[PET-MAD-S 1.6 (machine-learned potential)] Mg2ZrSc5Ru4 (space group I4/mmm, No. 139): bulk modulus = 76 GPa
[DFT (LDA)] WMoIrAg, slab cut parallel to the (001) plane, ca. 10 Å thick, in the ordered crystal's own setting, outermost Mo sites occupied by Ru: work function = 5.18 eV
[DFT-PBEsol] Co6Ga5Al (space group Cmmm, No. 65), neutral vacancy on the cobalt sublattice (next to 1 Al and 7 Ga), 36 atoms/cell: density of states within about 0.4 eV of the Fermi level = 0.538 states/eV per atom
[SG4] NbSiBi (space group P4/nmm, No. 129): theoretical band gap = 0.00 eV
[DFT-r2SCAN] IrRh2Pt (space group P4/mmm, No. 123), (110) slab, 3.8 Å thick film: density of states within about 0.2 eV of the Fermi level = 1.856 states/eV per atom
[DFT-PBEsol] YCuP (space group P-6m2): density of states within about 0.2 eV of the Fermi level = 0.476 states/eV per atom, mean Fermi velocity = 4.555 10⁵ m/s, shear modulus (Hill average) = 82.89 GPa, Young's modulus (Hill average) = 202.4 GPa, elastic constant C11 = 260.1 GPa, elastic constant C12 = 88.53 GPa
[DFT-HSE06] Ba6Mg2In (space group Fmmm, No. 69): density of states within about 0.4 eV of the Fermi level = 0.870 states/eV per atom
[MVS] Hf2TiSnS8 (space group C2/m, No. 12), 2D slab, 2 monolayers: electron affinity = 5.94 eV
[DFT-HSE06] Zn2NI (space group Pnma, No. 62), (001) slab, 11.8 Å thick film: theoretical band gap = 2.85 eV
[SevenNet-0 (machine-learned potential)] SrY2S3 (space group P-3m1), Se substituting for S (next to 6 Y), 1 in 12: substitution energy = 0.46 eV
[DFT-PBEsol] Ti5In (space group Cmmm): lowest optical phonon at the zone centre (negative if imaginary) = 139.0 cm⁻¹
[DFT-r2SCAN] HfNb2Mo (space group P4/mmm, No. 123), (110) slab, 4.6 Å thick film: density of states within about 0.2 eV of the Fermi level = 1.212 states/eV per atom
[HSE12] Sr3Al2Ge4 (space group C2/m, No. 12), (110) slab, 3.9 Å thick film: theoretical band gap = 0.73 eV
[DFT-PBEsol] Cs2Cd2SnTe4 (space group C2/m, No. 12), (010) slab, 9.3 Å thick film: theoretical smallest direct gap = 1.189 eV
[optPBE-vdW] LaPTe (space group Pnma), (010) surface, 6.0 Å film: theoretical band gap = 0.00 eV
[DFT-r2SCAN] L10 CoPt (space group P4/mmm): density = 15.78 g/cm³, mean distance to the nearest neighbour = 2.657 Å, mean distance from Co to its 12 nearest neighbours = 2.664 Å, mean distance from Pt to its 12 nearest neighbours = 2.664 Å [experiment: CoPt (phase not stated): density = 15.7 g/cm³ (X-ray density)]